First-principles data

1. Lu10CuAu (I4/mmm), -1.2% uniaxial strain along [001]: PBEsol (remark: without LO-TO splitting) highest phonon wavenumber at q = 0 (without LO–TO splitting) 117 cm^-1
2. tetragonal Ti<sub>2</sub>PtNiGe<sub>2</sub> (P-4m2, #115): BLYP V/N 17.3 A^3/atom
3. monoclinic Hf<sub>3</sub>S<sub>4</sub>Te<sub>2</sub> (C2/m, #12), -2% (100) biaxial strain: rVV10 a-axis lattice constant 15.53 Å, lattice parameter b 3.664 Å, c 8.727 Å, D<sub>calc</sub> 6.430 g cm⁻³, mean distance to the closest neighbouring atom 2.612 Å, minimum first-shell coordination distance d<sub>min</sub> of Hf 2.512 Å
4. rhombohedral CaGa<sub>2</sub>P<sub>2</sub>O<sub>7</sub> (R32, #155): SevenNet-l3i5 (machine-learned potential) formation energy from the elements -2.00 eV/atom